| crystal | symmetry | system | measured | method | heat of formation [eV atom⁻¹] |
|---|---|---|---|---|---|
| La2NBr3 | C2/c | - | - | r²SCAN | -2.22 |
| KTl4F5 | I4/m | - | - | r²SCAN | -2.06 |
| Dion–Jacobson layered perovskite CsSr₂Nb₃O₁₀ | - | - | - | r²SCAN | -3.07 |
| Cu2BeZn | Fm-3m | - | - | r²SCAN | -0.05 |
| KAlSiTe4 | P4/nbm | - | - | r2SCAN+rVV10 | -0.58 |
| YTiNbO₆ | P2₁2₁2₁ | - | - | r²SCAN | -3.40 |
| Sc₂SeS₂ | Immm | - | - | r²SCAN | -2.11 |
| Mo₄Ni₃Al₅B₄ | Pmm2 | - | - | r²SCAN | -0.52 |
| Y₂B₃C₂ | Cmmm | - | - | r2SCAN+rVV10 | -0.62 |
| Sr₃PbS₄ | Pm-3m | - | - | r²SCAN | -2.02 |
| Na₂CaTiS₄ | C2 | - | - | r2SCAN+rVV10 | -1.72 |
| CsPaO3 | Pm-3m | - | - | r²SCAN | -3.30 |
| Zr₂Tc₃Mn | R-3m | - | - | r²SCAN | -0.35 |
| NbMoTe₄ | Cm | - | - | rev-vdW-DF2 | -0.34 |
| CsNb2HO5 | Imm2 | no spin | - | r²SCAN | -2.42 |
| CsIClF | P2₁/m | - | - | r²SCAN | -1.65 |
| Ti2WC3 | P63/mmc | - | - | r²SCAN | -0.74 |
| InOI | Pmmn | - | - | r²SCAN | -1.27 |
| Sc4OsCl4 | C2/c | - | - | r2SCAN+rVV10 | -1.74 |
| Ba₂LaN₂H | P-3m1 | - | - | HSE | -0.78 |
| Sc2O2S | P63/mmc | - | formation enthalpy -1828 kJ/mol (hexagonal, 298 K) | r2SCAN+rVV10 | -3.39 |
| Lu₂Cd₃Sn₃ | R-3m | - | - | LDA | -0.37 |
| Al3AsSeS2 | Pm | - | - | r²SCAN | -0.98 |
| PoS2 | R-3m | - | - | r2SCAN+D4 | -0.07 |
| RbKO | R-3m | - | - | r2SCAN+rVV10 | -1.17 |
| cubic antiperovskite Ba3SbN | Pm-3m | - | - | r2SCAN+rVV10 | -1.07 |
| Si₃Cl₄F₆ | P-1 | - | - | r2SCAN+rVV10 | -2.48 |
| Na₆OS₂ | R-3 | - | - | r²SCAN | -1.15 |
| cristobalite-type GeO₂ | P4₁2₁2 | - | GeO2 (phase not stated): formation enthalpy -580 kJ/mol (298 K) | r²SCAN | -1.75 |
| Na7Pd3As | R3m | no spin | - | r²SCAN | -0.18 |
| PtI4 | C2/c | - | PtI4 (phase not stated): formation enthalpy -0.156 eV/atom (298 K) | rev-vdW-DF2 | -0.10 |
| NbTc₂Ge | Fm-3m | - | - | r²SCAN | -0.32 |